Calculated properties

| formula | method | volume [Å³ per atom] |
|---|---|---|
| antiperovskite Ni3InN | r2SCAN | 11 |